formula	symmetry	system	functional	result
V2O5	Pmmn	(010) surface, 17.4 Å film	r2SCAN meta-GGA	VBM depth below vacuum 6.50 eV
(010) Pt2GeCO2 surface	Pc, monoclinic	10.8-Å-thick slab	DFT (PBEsol)	surface energy γ 0.24 J/m2